With r²SCAN+rVV10, we obtain for the reaction Si-CH3 + HF → Si-F + CH4 of one molecule with one Si-CH3 bond in hydrogenated amorphous silicon carbonitride (a-SiCN:H, 39 at.% H, Si36N22C28H54 cell) (one site picked for a low-lying TS, d(Si–C) = 1.86 Å, attacked Si bound to 2 N + 2 C, leaving C to 3 H + 1 Si, ∠Si–C–X = 110°, 111°, 112°) (remark: the glass is a bond-switching model) a calculated gap of the cell at Γ (before the molecule comes) of 3.81 eV, a calculated gap of the cell at Γ (with the molecule beside it, before it reacts) of 3.85 eV, a calculated gap of the cell at Γ (at the transition state) of 3.82 eV and a calculated gap of the cell at Γ (in the product) of 3.91 eV.